Simulation summary

Compound, System, Theory, Remark, Result
amorphous ternary oxide containing indium and gallium in a mole ratio of 1 to 1, "In atom (bonded to 6 O at 2.07 to 2.59 Å), pristine structure from quench run 2", r2SCAN with semicore states, "such values missed their lab check, which had only other elements; a learned potential made the glass", C_Q(¹¹⁵In) -269 MHz
In2O3 in the amorphous state, "In atom (bonded to 5 O; 2.65 Å from the defect) at interstitial H (charge -1; as a hydroxyl; nearest metals In at 2.6 Å, In at 2.7 Å, In at 2.7 Å, In at 3.2 Å and In at 3.2 Å)", LAK on r2SCAN geometries, "such values missed their lab check, which had only other elements; a learned potential made the glass; it may ionize in a larger cell; metals trap two of the electrons, and in HSE06 such forms are almost never as stable as charge +1; includes a lasting rearrangement of the glass", C_Q(¹¹⁵In) -306 MHz
"In-Ga-Zn oxide (amorphous, 1:2:1 metal atomic ratio)", "In atom (bonded to 6 O at 2.10 to 2.64 Å), pristine structure from quench run 4", HSE06 on r2SCAN geometries, "such values missed their lab check, which had only other elements; a learned potential made the glass; the sign means little, as η is near 1", C_Q(¹¹⁵In) -200 MHz
amorphous ternary oxide containing indium and gallium in a mole ratio of 3 to 1, "In atom (bonded to 6 O; 3.21 Å from the defect) at interstitial H (charge -1; as a hydroxyl; nearest metals Ga at 2.5 Å, Ga at 2.5 Å, In at 2.5 Å, In at 2.6 Å and In at 2.7 Å)", LAK on r2SCAN geometries, "such values missed their lab check, which had only other elements; a learned potential made the glass; metals trap two of the electrons, and in HSE06 such forms are almost never as stable as charge +1", C_Q(¹¹⁵In) 231 MHz
"In-Ga-Zn oxide (amorphous, 2:1:1 metal atomic ratio)", "In atom (bonded to 4 O and 1 H; to 5 O without the defect; 2.21 Å from the defect) at an O vacancy holding one H (charge +1; as H on metal; the missing O was bonded to 1 In, 1 Ga and 1 Zn; nearest metals Ga at 1.8 Å, In at 2.3 Å, Zn at 2.6 Å, Ga at 3.3 Å and Zn at 3.5 Å)", HSE06 on r2SCAN geometries, "such values missed their lab check, which had only other elements; a learned potential made the glass", C_Q(¹¹⁵In) 341 MHz
"In-Ga-Zn oxide (amorphous, 10:1:1 metal atomic ratio)", "In atom (with a share of the trapped electrons; neighbours O at 2.16, 2.22, 2.31 and 2.41 Å; nearest metal In at 3.19 Å; 1.85 Å from the defect) at an O vacancy (charge 0; the missing O was bonded to 3 In; nearest metals In at 1.9 Å, In at 2.0 Å, In at 2.3 Å, In at 3.5 Å and In at 3.8 Å)", LAK on r2SCAN geometries, "such values missed their lab check, which had only other elements; a learned potential made the glass; it may ionize in a larger cell; the sign means little, as η is near 1", C_Q(¹¹⁵In) -113 MHz; quadrupolar asymmetry 0.96
"In-Ga-Zn oxide (amorphous, 4:2:3 metal atomic ratio)", "In atom (bonded to 5 O; 3.75 Å from the defect) at an O vacancy (charge +2; the missing O was bonded to 1 In, 1 Ga and 2 Zn; nearest metals Zn at 2.3 Å, Zn at 2.3 Å, Ga at 2.9 Å, Ga at 3.2 Å and In at 3.7 Å)", LAK on r2SCAN geometries, "such values missed their lab check, which had only other elements; a learned potential made the glass; includes a lasting rearrangement of the glass; the sign means little, as η is near 1", C_Q(¹¹⁵In) 142 MHz
amorphous In-Ga-Zn oxide (In:Ga:Zn = 1:1:2), "In atom (with a share of the trapped electrons; neighbours O at 2.14, 2.27, 2.31 and 2.50 Å; nearest metal In at 2.93 Å; 2.01 Å from the defect) at an O vacancy (charge 0; the missing O was bonded to 2 In and 1 Ga; nearest metals In at 2.0 Å, In at 2.4 Å, Ga at 2.6 Å, Zn at 3.1 Å and In at 3.8 Å)", r2SCAN, "such values missed their lab check, which had only other elements; a learned potential made the glass", C_Q(¹¹⁵In) -312 MHz; quadrupolar asymmetry 0.21
low-density amorphous InGaZnO4 (5.53 g/cm³), "In atom (bonded to 6 O; to 5 O without the defect; 3.28 Å from the defect) at interstitial H (charge +1; as a hydroxyl; nearest metals Ga at 2.3 Å, In at 2.8 Å, In at 2.9 Å, In at 3.2 Å and In at 3.3 Å)", HSE06 on r2SCAN geometries, "such values missed their lab check, which had only other elements; a learned potential made the glass", C_Q(¹¹⁵In) 352 MHz
amorphous In-Ga-Zn oxide (In:Ga:Zn = 5:1:6), "In atom (with a share of the trapped electrons; neighbours O at 2.08, 2.16 and 2.19 Å; H at 2.24 Å; nearest metal Zn at 2.56 Å; 1.97 Å from the defect) at an O vacancy holding one H (charge -1; as H on metal; the missing O was bonded to 2 In and 2 Zn; nearest metals Zn at 1.8 Å, In at 2.0 Å, Zn at 2.3 Å, In at 2.7 Å and In at 3.7 Å)", r2SCAN, "such values missed their lab check, which had only other elements; a learned potential made the glass; it may ionize in a larger cell; metals trap two of the electrons, and in HSE06 such forms are almost never as stable as charge +1", C_Q(¹¹⁵In) 253 MHz; quadrupolar asymmetry 0.84
"In-Ga-Zn oxide (amorphous, 2:1:3 metal atomic ratio)", "In atom (neighbours O at 2.04, 2.05, 2.20, 2.24 and 2.34 Å; nearest metal In at 3.21 Å; 2.52 Å from the defect) at an O vacancy (charge +2; the missing O was bonded to 2 In and 2 Zn; nearest metals Zn at 2.5 Å, Zn at 2.5 Å, In at 2.5 Å, In at 3.0 Å and Zn at 3.1 Å)", LAK on r2SCAN geometries, "such values missed their lab check, which had only other elements; a learned potential made the glass", C_Q(¹¹⁵In) -391 MHz; quadrupolar asymmetry 0.42
"In-Ga-Zn oxide (amorphous, 2:1:2 metal atomic ratio)", "In atom (bonded to 6 O; 3.04 Å from the defect) at interstitial H (charge -1; as a hydroxyl; nearest metals Zn at 2.4 Å, Zn at 2.4 Å, Zn at 2.6 Å, In at 2.9 Å and In at 3.0 Å)", r2SCAN, "such values missed their lab check, which had only other elements; a learned potential made the glass; it may ionize in a larger cell; metals trap two of the electrons, and in HSE06 such forms are almost never as stable as charge +1; includes a lasting rearrangement of the glass", C_Q(¹¹⁵In) 216 MHz; quadrupolar asymmetry 0.31
"In-Ga-Zn oxide (amorphous, 3:1:1 metal atomic ratio)", "In atom (bonded to 6 O; 2.58 Å from the defect) at interstitial H (charge +1; as a hydroxyl; nearest metals Zn at 2.4 Å, In at 2.6 Å, Ga at 2.7 Å, In at 3.1 Å and In at 3.1 Å)", HSE06 on r2SCAN geometries, "such values missed their lab check, which had only other elements; a learned potential made the glass", C_Q(¹¹⁵In) 138 MHz
"In-Ga-Zn oxide (amorphous, 4:1:1 metal atomic ratio)", "In atom (bonded to 5 O and 1 H; to 5 O without the defect; 2.04 Å from the defect) at interstitial H (charge -1; as H on metal; nearest metals In at 1.9 Å, Zn at 2.0 Å, In at 2.0 Å, Ga at 3.2 Å and In at 3.5 Å)", r2SCAN, "such values missed their lab check, which had only other elements; a learned potential made the glass; usually not the lowest form at this charge", C_Q(¹¹⁵In) 120 MHz; quadrupolar asymmetry 0.38
amorphous ternary oxide containing indium and gallium in a mole ratio of 1 to 2, "In atom (bonded to 6 O at 2.12 to 2.28 Å), pristine structure from quench run 1", HSE06 on r2SCAN geometries, "such values missed their lab check, which had only other elements; a learned potential made the glass", C_Q(¹¹⁵In) 165 MHz
amorphous ternary oxide containing indium and zinc in a mole ratio of 1 to 3, "In atom (bonded to 5 O; 3.99 Å from the defect) at an O vacancy holding one H (charge -1; as H on metal; the missing O was bonded to 1 In and 3 Zn; nearest metals Zn at 2.0 Å, Zn at 2.1 Å, Zn at 2.4 Å, In at 2.5 Å and Zn at 3.1 Å)", HSE06 on r2SCAN geometries, "such values missed their lab check, which had only other elements; a learned potential made the glass; it may ionize in a larger cell; metals trap two of the electrons, and in HSE06 such forms are almost never as stable as charge +1; includes a lasting rearrangement of the glass", C_Q(¹¹⁵In) -160 MHz
amorphous ternary oxide containing indium and zinc in a mole ratio of 5 to 1, "In atom (bonded to 6 O at 2.08 to 2.31 Å), pristine structure from quench run 2", r2SCAN, "such values missed their lab check, which had only other elements; a learned potential made the glass", C_Q(¹¹⁵In) -286 MHz; quadrupolar asymmetry 0.23
"In-Ga-Zn oxide (amorphous, 3:1:2 metal atomic ratio)", "In atom (bonded to 5 O at 1.99 to 2.24 Å), pristine structure from quench run 1", r2SCAN, "such values missed their lab check, which had only other elements; a learned potential made the glass", C_Q(¹¹⁵In) -270 MHz; quadrupolar asymmetry 0.62
"In-Ga-Zn oxide (amorphous, 2:2:1 metal atomic ratio)", "In atom (bonded to 5 O at 2.06 to 2.40 Å), pristine structure from quench run 3", r2SCAN with semicore states, "such values missed their lab check, which had only other elements; a learned potential made the glass", C_Q(¹¹⁵In) -330 MHz
amorphous ternary oxide containing indium and zinc in a mole ratio of 1 to 5, "In atom (bonded to 6 O; 3.72 Å from the defect) at an O vacancy holding one H (charge +1; as H on metal; the missing O was bonded to 4 Zn; nearest metals Zn at 1.8 Å, Zn at 1.8 Å, Zn at 2.4 Å, Zn at 2.9 Å and Zn at 3.1 Å)", LAK on r2SCAN geometries, "such values missed their lab check, which had only other elements; a learned potential made the glass", C_Q(¹¹⁵In) 186 MHz
"In-Ga-Zn oxide (amorphous, 1:1:4 metal atomic ratio)", "In atom (bonded to 6 O at 2.15 to 2.32 Å), pristine structure from quench run 1", r2SCAN, "such values missed their lab check, which had only other elements; a learned potential made the glass", C_Q(¹¹⁵In) 141 MHz; quadrupolar asymmetry 0.44
"In-Ga-Zn oxide (amorphous, 5:1:3 metal atomic ratio)", "In atom (bonded to 6 O at 2.03 to 2.50 Å), pristine structure from quench run 2", LAK on r2SCAN geometries, "such values missed their lab check, which had only other elements; a learned potential made the glass", C_Q(¹¹⁵In) -335 MHz